Q: What does r2SCAN meta-GGA give for tetragonal Sr₂Hf₂O₅Te [I422, #97] (pressurized to 2 GPa)?
A: The volume change is -1.728 %.

Q: What does DFT (PBEsol) give for tetragonal ScNbO₄ [P-4m2, #115] (pressurized to 12 GPa)?
A: The volume change is -5.528 %.

Task: estimate the DFT (PBE) result for hexagonal ordered InGa₀.₅Al₀.₅S₃ [P-6m2, #187] (pressurized to 1.5 GPa).
Answer: volume change -1.913 %

Task: estimate the DFT (PBEsol) result for Cr2FeRuN [P4/mmm] (at 1.5 GPa).
Answer: volume change -0.466 %

Q: What does r2SCAN meta-GGA give for trigonal V₄CN₃ [P3m1, #156] (pressurized to 3 GPa)?
A: The volume change is -1.319 %.

Q: What does r2SCAN meta-GGA give for Zr3Al3C5 [P63/mmc] (at 4.5 GPa)?
A: The volume change is -2.076 %.

Q: What does DFT (PBE) give for tetragonal Pb₃Hf₂TiO₉ [P4/mmm, #123] (pressurized to 12 GPa)?
A: The volume change is -6.076 %.

Q: What does r2SCAN meta-GGA give for trigonal Mo₂Ru₂CN₃ [P3m1, #156] (pressurized to 8 GPa)?
A: The volume change is -3.184 %.

Q: What does DFT (PBEsol) give for tetragonal TaVS₅ [I4mm, #107] (pressurized to 4 GPa)?
A: The volume change is -7.350 %.

Q: What does DFT (PBE) give for ZrTaNb4N6 [P3m1] (at 15 GPa)?
A: The volume change is -4.443 %.

Task: estimate the DFT (PBEsol) result for PbCdSSe [R3m] (at 4 GPa).
Answer: volume change -5.154 %

Q: What does DFT (PBEsol) give for Pb2SnTiO6 [P4/mmm] (at 3 GPa)?
A: The volume change is -1.626 %.

Q: What does DFT (PBE) give for tetragonal RhNiAl₂ [P4/mmm, #123] (pressurized to 6 GPa)?
A: The volume change is -3.135 %.

Task: estimate the r2SCAN meta-GGA result for hexagonal ordered W₀.₃₇₅Mo₀.₆₂₅N [P-6m2, #187] (pressurized to 4 GPa).
Answer: volume change -1.031 %

Q: What does r2SCAN meta-GGA give for Hf3Ti3C4 [P3m1] (at 8 GPa)?
A: The volume change is -4.806 %.

Task: estimate the DFT (PBE) result for tetragonal NbO₂ [I4₁/amd, #141] (pressurized to 6 GPa).
Answer: volume change -3.256 %

Q: What does DFT (PBE) give for tetragonal Ru₂CoNiSi₈ [P4mm, #99] (pressurized to 6 GPa)?
A: The volume change is -3.466 %.

Task: estimate the DFT (PBE) result for rhombohedral Cu₃SbSe₄ [R3m, #160] (pressurized to 1.5 GPa).
Answer: volume change -2.489 %

Task: estimate the DFT (PBE) result for rhombohedral VNb₃N₄ [R-3m, #166] (pressurized to 16 GPa).
Answer: volume change -4.619 %

Q: What does DFT (PBEsol) give for paraelectric LiNbO₃ (pressurized to 12 GPa)?
A: The volume change is -6.441 %.

Q: What does DFT (PBEsol) give for tetragonal RuCoNiSi₆ [I4mm, #107] (pressurized to 4.5 GPa)?
A: The volume change is -2.369 %.

Q: What does DFT (PBE) give for PdTe2 [P-3m1] (at 3 GPa)?
A: The volume change is -4.706 %.

Task: estimate the DFT (PBE) result for hexagonal CrSi₂ [P6₄22, #181] (pressurized to 1.5 GPa).
Answer: volume change -0.749 %

Task: estimate the DFT (PBEsol) result for tetragonal Na₂ScBiSb [P4/nmm, #129] (pressurized to 0.5 GPa).
Answer: volume change -2.041 %

Task: estimate the DFT (PBE) result for Sr2TiIrS6 [I4/m] (at 6 GPa).
Answer: volume change -6.482 %

Q: What does DFT (PBEsol) give for KNaTa2S6 [P4/mmm] (at 2 GPa)?
A: The volume change is -2.105 %.

Task: estimate the DFT (PBEsol) result for AlGaMgO4 [R3m] (at 6 GPa).
Answer: volume change -3.052 %

Task: estimate the rev-vdW-DF2 result for hexagonal WBiI [P-6m2, #187] (pressurized to 2 GPa).
Answer: volume change -3.761 %

Q: What does r2SCAN meta-GGA give for trigonal Ag₂CuSn [P3m1, #156] (pressurized to 4 GPa)?
A: The volume change is -4.370 %.

Task: estimate the DFT (PBEsol) result for tetragonal ZrSnS₄ [P-4m2, #115] (pressurized to 2 GPa).
Answer: volume change -2.430 %

Q: What does DFT (PBEsol) give for tetragonal Ti₂AuCuSi₄ [P-4m2, #115] (pressurized to 10 GPa)?
A: The volume change is -5.921 %.

Task: estimate the r2SCAN meta-GGA result for rhombohedral InBSb₂ [R3m, #160] (pressurized to 3 GPa).
Answer: volume change -4.854 %